Simulation summary

r²SCAN+rVV10 predicts that polar orthorhombic (Pca21) HfO2 with Sc on 6.25% of the cation sites and compensating vacancies on 1.56% of the O sites ((001) thin film under -1% epitaxial strain, equal biaxial, one Hf30Sc2O63 SQS supercell, single-domain, Cartesian 1 along the longest lattice vector of the polar cell, 3 along +P with fluorite as the zero of polarization) (remark: not checked against measurements) has an effective piezoelectric coefficient d33,f of a clamped film along the film normal of -2.30 pm/V.